formula & space group & case & functional & remark & surface energy γ [J/m²] \\
\hline
MgNiO$_{3}$ & No. 148 & (0001) surface, 18.0 Å film & r2SCAN+rVV10 & - & 1.20 \\
LiNbO$_{2}$ & No. 160 & (11$\bar{2}$0) surface, 5.8 Å film & HSE06 & - & 2.33 \\
Ni$_{2}$CuIn$_{2}$ & No. 164 & (10$\bar{1}$0) surface, 10.7 Å film & r2SCAN & - & 1.58 \\
Zr$_{3}$NbBi & No. 12 & (001) surface, 11.0 Å film & PBEsol & - & 0.81 \\
CaMgAu$_{2}$ & No. 166 & (11$\bar{2}$0) surface, 9.3 Å film & HSEsol & doubtful: it includes the strain energy of another functional's geometry & 0.92 \\
Ba$_{2}$Y$_{2}$O$_{5}$ & No. 12 & (010) surface, 6.4 Å film & r2SCAN & - & 0.90 \\
Sc$_{4}$HfN$_{5}$ & No. 71 & (010) surface, 8.9 Å film & r2SCAN & - & 1.47 \\
FeIr$_{2}$Rh & No. 139 & (100) surface, 3.8 Å film & TM & doubtful: it includes the strain energy of another functional's geometry & 3.27 \\